Calculated properties

Q: What does PET-OMat-S+D3(BJ) (machine-learned potential) give for Mg₂NiBr₆ [C2/m, No. 12]?
A: The B_0 is 26 GPa.

Task: estimate the r²SCAN result for Sr₂Au₃Ag [Fmmm, No. 69].
Answer: mean atomic volume 25.6 Å³ per atom